formula, system, theory, remark, segregation energy from the ninth atomic layer to the fourth atomic layer (between the dimer rows) (negative if favourable) [eV]
otherwise bare Si(001)-2×1 surface with a full top layer of P atoms, "neutral Te atom on Si's site, 2.36 nm² cell", rev-vdW-DF2//r²SCAN+rVV10, r2SCAN+rVV10 missed its lab check; includes a rearrangement of the surface, -0.33